Calculated properties

GGA-PBEsol run on WCr4 intermetallic in I4/m, (110) face, 9.2-Å-thick slab finished: DOS near EF (about ±0.2 eV) = 0.787 states/eV per atom